Computed values

SevenNet-0 (machine-learned potential) run on CuNi7Sn8 (space group P-3m1) finished: GH = 25.36 GPa, VRH Young's modulus = 70.32 GPa, elastic stiffness coefficient c11 = 126.2 GPa, elastic stiffness coefficient c12 = 95.66 GPa, elastic stiffness coefficient c13 = 82.35 GPa, elastic stiffness coefficient c33 = 157.0 GPa
PET-MAD-S 1.6 (machine-learned potential) run on Zn3Hg4MgTe8 (space group P3m1) finished: GH = 14.45 GPa, VRH Young's modulus = 38.82 GPa, elastic stiffness coefficient c11 = 60.85 GPa, elastic stiffness coefficient c12 = 32.83 GPa, elastic stiffness coefficient c13 = 26.54 GPa, elastic stiffness coefficient c33 = 77.97 GPa
GGA-PBEsol run on AlCdSbTe (space group R3m) finished: GH = 20.92 GPa, VRH Young's modulus = 54.67 GPa, elastic stiffness coefficient c11 = 77.88 GPa, elastic stiffness coefficient c12 = 32.10 GPa, elastic stiffness coefficient c13 = 29.11 GPa
PET-MAD-S 1.6 (machine-learned potential) run on AgLaMgSi2 (space group I-4m2) finished: GH = 45.52 GPa, VRH Young's modulus = 113.2 GPa, elastic stiffness coefficient c11 = 136.3 GPa, elastic stiffness coefficient c12 = 41.94 GPa, elastic stiffness coefficient c13 = 45.99 GPa, elastic stiffness coefficient c33 = 122.8 GPa
MACE-MPA-0 (machine-learned potential) run on YIn2ScN4 (space group Pmm2) finished: GH = 35.38 GPa, VRH Young's modulus = 95.66 GPa, Hill-averaged Poisson ratio = 0.352, longitudinal wave speed cL in a polycrystal = 5.399 km s⁻¹, polycrystalline transverse sound velocity = 2.582 km s⁻¹, elastic-constant Debye temperature TD = 340.2 K
PET-OMat-S (machine-learned potential) run on MnAu8Cu2 (space group C2/m) finished: GH = 26.83 GPa, VRH Young's modulus = 75.35 GPa, Hill-averaged Poisson ratio = 0.405, longitudinal wave speed cL in a polycrystal = 3.237 km s⁻¹, polycrystalline transverse sound velocity = 1.296 km s⁻¹, elastic-constant Debye temperature TD = 171.3 K
rev-vdW-DF2 run on ScOCl (space group Pmmn) finished: GH = 25.50 GPa, VRH Young's modulus = 62.51 GPa, Hill-averaged Poisson ratio = 0.226
PET-OMat-S (machine-learned potential) run on CoSi2 (space group C2/m), on the lattice of CoGe2 finished: GH = 49.50 GPa, VRH Young's modulus = 120.8 GPa, Hill-averaged Poisson ratio = 0.220, longitudinal wave speed cL in a polycrystal = 5.652 km s⁻¹, polycrystalline transverse sound velocity = 3.386 km s⁻¹, elastic-constant Debye temperature TD = 454.7 K; vs experimental value: unstrained CoSi2 (Fm-3m): Young's modulus 160 GPa, Debye temperature 520 K (calorimetric, low-temperature specific heat)